First-principles data

When a C substitutional on Si (C_Si) in quartz (SiO2) [P3_221] (charge -1, spin 1/2, about C1 symmetry, nucleus: O with 1 C at 1.33 Å and 1 Si at 1.60 Å, 1.33 Å from the atom with the most spin) is calculated with r2SCAN on HSE06 geometries (remark: this charge is never the stable one; in a test radical the isotropic part was over 25% off the all-electron value), the isotropic ¹⁷O hyperfine coupling a is -96.1 MHz and the axial ¹⁷O hyperfine coupling b (A∥ = a + 2b) is -12.4 MHz.
We ran DD-PBE0 on HSE06 geometries on an Au substitutional on Hf (Au_Hf) in monoclinic HfO2 [P2_1/c] (charge +2, spin 1/2, about C1 symmetry, nucleus: O with 3 Hf at 2.06 to 2.11 Å, 2.59 Å from the atom with the most spin) and found that its isotropic ¹⁷O hyperfine coupling a is -12.8 MHz, its axial ¹⁷O hyperfine coupling b (A∥ = a + 2b) is -17.4 MHz, its quadrupole coupling eQVzz/h of ¹⁷O is -0.95 MHz and its net spin on the atom (in its Voronoi cell) is 0.102 electrons.
When the Si-vacancy pair (Si_Al–V_Al) in corundum (Al2O3) (charge -1, spin 1/2, about C1 symmetry, nucleus: O with 4 Al at 1.86 to 2.01 Å, 2.5 Å from the atom with the most spin) is calculated with PBEsol on HSE06 geometries, the isotropic ¹⁷O hyperfine coupling a is -9.94 MHz, the axial ¹⁷O hyperfine coupling b (A∥ = a + 2b) is -20.8 MHz, the quadrupole coupling eQVzz/h of ¹⁷O is -1.13 MHz and the net spin on the atom (in its Voronoi cell) is 0.127 electrons.
We ran PBEsol on HSE06 geometries on P on O's site in MgO [Fm-3m] (charge +1, spin 1, about D3d symmetry, nucleus: O with 6 Mg at 2.10 to 2.16 Å, 2.96 Å from the atom with the most spin, mean of 6 alike) and found that its isotropic ¹⁷O hyperfine coupling a is -9.91 MHz, its axial ¹⁷O hyperfine coupling b (A∥ = a + 2b) is -6.75 MHz, its quadrupole coupling eQVzz/h of ¹⁷O is 0.96 MHz and its net spin on the atom (in its Voronoi cell) is 0.086 electrons.